DFT results

cubic chromium (1 1 0) surface [Im-3m], 8.0 Å thin film | optB88-vdW (remark: doubtful) | work function: 5.09 eV [lab value: Cr (Im-3m): work function = 4.6 eV (average value)]
monoclinic GeSi4C (0 1 0) surface [Cm], 5.4 Å thin film | PBEsol | work function: 5.09 eV
TiNbO4, (100) film, about 10 Å thick ({110} on the underlying tetragonal axes), with Se for the outermost O | PBEsol | work function: 5.09 eV
monoclinic AlBP2 (1 0 0) surface [C2/m], 11.7 Å thin film | PBE+D3 | work function: 5.51 eV
MoSTe, Br substituting for Te in a sheet, 1 in 12 | PBEsol (remark: doubtful) | work function: 4.82 eV
β-molybdenum disilicide (11-20) surface [P6222], 6.1 Å thin film | PBE | work function: 4.26 eV [lab value: MoSi2 (I4/mmm): work function = 4.73 eV]
monoclinic Mo3ReS8 [Cm], 2D slab, N = 2 layers | PBE+D3(BJ) (remark: doubtful) | work function: 4.35 eV
monoclinic TiAl4 (1 0 0) surface [C2/m], 10.9 Å thin film | PBEsol | work function: 4.45 eV
gold, (111)-oriented slab, thickness: approx. 12 Å | PBEsol | work function: 5.31 eV
manganese aluminum germanide, (100)-oriented slab, thickness: approx. 10 Å | PBE | work function: 4.57 eV
ordered Zr0.5Ti0.5Si, (100)-oriented slab, roughly 7 angstroms thick, using the ordered phase's crystallographic axes, outermost titanium atoms replaced by tantalum | PBEsol | work function: 3.95 eV
orthorhombic ordered NbAs0.5P0.5 (0 1 0) surface [Imm2], 5.1 Å thin film | PBEsol | work function: 4.46 eV
orthorhombic TiCrSi2 (1 0 0) surface [Imm2], 4.4 Å thin film | PBEsol (remark: doubtful) | work function: 3.81 eV
face-centered cubic tin (3 1 1) surface, 8.6 Å thin film | r2SCAN (remark: doubtful: the cells may differ in a second way, such as a distortion that only some of them made, so their differences needn't come from the stated change) | work function: 4.01 eV [lab value: Sn (β, tetragonal, I41/amd): work function = 4.38 eV (photoelectric)]
RuNiSi2 [Pmn21], (010) surface, 5.5 Å film | PBE | work function: 4.83 eV
hexagonal Cu3Sn (0001) surface [P63/mmc], 4.2 Å thin film | r2SCAN | work function: 4.44 eV